Calculated properties

Compound, Symmetry, observed, Functional, Result
Ga2AlBN4, #111, -, PBEsol on HSE06 bands + spin-orbit coupling, mobility of holes parallel to the basal plane at T = 300 K 76.05 cm² V⁻¹ s⁻¹; mobility of holes in the c direction at 300 K 70.18 cm² V⁻¹ s⁻¹; ⟨μh⟩ in the strained plane (300 K) 76.05 cm² V⁻¹ s⁻¹; μp normal to the strained plane at 300 K 70.18 cm² V⁻¹ s⁻¹
alpha-Zr2N2S, -, -, PBEsol on HSE06 bands + spin-orbit coupling, mobility of holes parallel to the basal plane at T = 300 K 196.3 cm² V⁻¹ s⁻¹; mobility of holes in the c direction at 300 K 233.5 cm² V⁻¹ s⁻¹; ⟨μh⟩ in the strained plane (300 K) 196.3 cm² V⁻¹ s⁻¹; μp normal to the strained plane at 300 K 233.5 cm² V⁻¹ s⁻¹
AlBNP, #156, -, PBEsol on HSE06 bands + spin-orbit coupling, "mobility of holes parallel to the basal plane at T = 300 K 252.9 cm² V⁻¹ s⁻¹; mobility of holes in the c direction at 300 K 47.50 cm² V⁻¹ s⁻¹; μh along the stress axis at 300 K 252.9 cm² V⁻¹ s⁻¹; μp (⊥ stress, avg., 300 K) 150.2 cm² V⁻¹ s⁻¹"
ZnSiN2 (zinc silicon nitride), #156, -, PBEsol on HSE06 bands + spin-orbit coupling, mobility of holes parallel to the basal plane at T = 300 K 37.36 cm² V⁻¹ s⁻¹; mobility of holes in the c direction at 300 K 11.45 cm² V⁻¹ s⁻¹; ⟨μh⟩ in the strained plane (300 K) 37.36 cm² V⁻¹ s⁻¹; μp normal to the strained plane at 300 K 11.45 cm² V⁻¹ s⁻¹
GaAl2N3, I4/mmm, -, PBEsol on HSE06 bands + spin-orbit coupling, mobility of holes parallel to the basal plane at T = 300 K 122.2 cm² V⁻¹ s⁻¹; mobility of holes in the c direction at 300 K 166.6 cm² V⁻¹ s⁻¹; ⟨μh⟩ in the strained plane (300 K) 144.4 cm² V⁻¹ s⁻¹; μp normal to the strained plane at 300 K 122.2 cm² V⁻¹ s⁻¹
GaN (gallium mononitride), -, "hole mobility 30 cm²/(V s) (wurtzite, highest value), hole mobility 10 cm²/(V s), hole mobility 30 cm²/(V s) (wurtzite, 300 K)", PBEsol on HSE06 bands + spin-orbit coupling, "mobility of holes parallel to the basal plane at T = 300 K 64.87 cm² V⁻¹ s⁻¹; mobility of holes in the c direction at 300 K 49.56 cm² V⁻¹ s⁻¹; μh along the stress axis at 300 K 49.56 cm² V⁻¹ s⁻¹; μp (⊥ stress, avg., 300 K) 64.87 cm² V⁻¹ s⁻¹"
2H-carborundum, #186, "SiC (4H, P63mc): hole mobility 120 cm²/(V s) (in the basal plane, 298 K), hole mobility 120 cm²/(V s) (along c, 298 K), hole mobility 115 cm²/(V s) (298 K, undoped)", PBEsol on HSE06 bands + spin-orbit coupling, mobility of holes parallel to the basal plane at T = 300 K 140.0 cm² V⁻¹ s⁻¹; mobility of holes in the c direction at 300 K 120.0 cm² V⁻¹ s⁻¹; ⟨μh⟩ in the strained plane (300 K) 130.0 cm² V⁻¹ s⁻¹; μp normal to the strained plane at 300 K 140.0 cm² V⁻¹ s⁻¹
YScAlN3, P3m1, -, PBEsol on HSE06 bands + spin-orbit coupling, mobility of holes parallel to the basal plane at T = 300 K 206.7 cm² V⁻¹ s⁻¹; mobility of holes in the c direction at 300 K 511.0 cm² V⁻¹ s⁻¹; ⟨μh⟩ in the strained plane (300 K) 206.7 cm² V⁻¹ s⁻¹; μp normal to the strained plane at 300 K 511.0 cm² V⁻¹ s⁻¹
T2-MgAl2C2, P-3m1, -, PBEsol on HSE06 bands + spin-orbit coupling, mobility of holes parallel to the basal plane at T = 300 K 21.23 cm² V⁻¹ s⁻¹; mobility of holes in the c direction at 300 K 123.9 cm² V⁻¹ s⁻¹; ⟨μh⟩ in the strained plane (300 K) 72.55 cm² V⁻¹ s⁻¹; μp normal to the strained plane at 300 K 21.23 cm² V⁻¹ s⁻¹
ScAl2N3, #156, -, PBEsol on HSE06 bands + spin-orbit coupling, "mobility of holes parallel to the basal plane at T = 300 K 10.37 cm² V⁻¹ s⁻¹; mobility of holes in the c direction at 300 K 21.46 cm² V⁻¹ s⁻¹; μh along the stress axis at 300 K 21.46 cm² V⁻¹ s⁻¹; μp (⊥ stress, avg., 300 K) 10.37 cm² V⁻¹ s⁻¹"
AlBP2, #156, -, PBEsol on HSE06 bands + spin-orbit coupling, "mobility of holes parallel to the basal plane at T = 300 K 329.8 cm² V⁻¹ s⁻¹; mobility of holes in the c direction at 300 K 150.8 cm² V⁻¹ s⁻¹; μh along the stress axis at 300 K 329.8 cm² V⁻¹ s⁻¹; μp (⊥ stress, avg., 300 K) 240.3 cm² V⁻¹ s⁻¹"
Li2ZrN2, P-3m1, -, PBEsol on HSE06 bands + spin-orbit coupling, mobility of holes parallel to the basal plane at T = 300 K 104.4 cm² V⁻¹ s⁻¹; mobility of holes in the c direction at 300 K 26.22 cm² V⁻¹ s⁻¹; ⟨μh⟩ in the strained plane (300 K) 104.4 cm² V⁻¹ s⁻¹; μp normal to the strained plane at 300 K 26.22 cm² V⁻¹ s⁻¹